First-principles data

When BaMgAlSn2 intermetallic in No. 119 (under +0.75% shear between [001] and [100]) is calculated with TASK, the computed VBM–CBM gap is 0.00 eV.
We ran HSE06+D3(BJ) on TaNb2S6 in Cm and found that its electronic DOS in a window of about ±0.4 eV centered on the Fermi energy is 0.568 states/eV per atom, its frequency of the highest optical mode at Γ in the computed cell is 416.9 cm-1 and its formation energy referenced to the R3m phases of TaS2 and NbS2 is -1.091 meV atom⁻¹.
We ran DFT-r2SCAN on Ta5Zn intermetallic in No. 189 and found that its heat of formation is 0.23 eV/atom.
When MgTiRu2 in P4/mmm is calculated with rSCAN, the electronic DOS in a window of about ±0.2 eV centered on the Fermi energy is 0.885 states/eV per atom and the mean magnitude of the group velocity on the Fermi surface is 4.103 10⁵ m/s.
We ran DFT-r2SCAN on MgScPdNi intermetallic in No. 216 and found that its average volume per atom is 15.8 Å³/atom.
When Al2S3 (aluminum sulfide) in No. 148 is calculated with DFT-PBEsol, the ΔE (vs. I41md phase) is -55.48 meV atom⁻¹.
When Pb2SnZnTe4 (lead tin zinc telluride) in No. 6 is calculated with DFT-r2SCAN, the computed lowest direct bandgap is 1.282 eV.
When Hf2SSe2Te in No. 156 (at the lattice parameters of Ge2SSe2Te) is calculated with HSE12s, the electronic DOS in a window of about ±0.2 eV centered on the Fermi energy is 0.183 states/eV per atom.
When AlB2As3 in No. 119 (at 5 GPa) is calculated with DFT-PBEsol, the softest optical mode frequency at q = 0 (negative if unstable) is 91.49 cm-1 and the 300 K lattice thermal conductivity (LTC) transverse to the c axis is 97.60 W/(m K).
We ran r2SCAN+rVV10 on Fe6SnGe in P4/mmm and found that its electronic DOS in a window of about ±0.2 eV centered on the Fermi energy is 0.392 states/eV per atom, its spin polarization near the Fermi level is -7.31 % and its maximum atom-resolved spin moment is 2.770 Bohr magnetons.
When TaWSi2C4 in No. 156 is calculated with DFT-PBEsol (remark: without LO-TO splitting), the top zone-centre optical mode is 813 cm-1.
We ran r2SCAN+D3(BJ)-ATM on Li3Zr3PdPt2Ga3 in No. 44 (remark: doubtful) and found that its conduction-band effective mass is 1.54 m_e.